Computed values

Y2O3 (bulk) (Ia-3), etch reaction 1/2 Y2O3(s) + 3 CH3SH(g) → Y(SCH3)3(g) + 1.5 H2O(g) / RPBE//r²SCAN+rVV10 (remark: only r2SCAN+rVV10 has a lab check's verdict) / overall reaction energy per atom removed: 2.89 eV
β-ZrF4(-111) surface, reaction Zr* + 4 F* + 3 HI(g) → Zr vacancy + ZrFI3(g) + 3 HF(g) at a top Zr atom (originally bonded to 6 F), periodic surface cell, 1.80 nm² in area / r²SCAN+rVV10 (remark: this method missed its lab check on which materials etch) / overall reaction energy per atom removed: 3.63 eV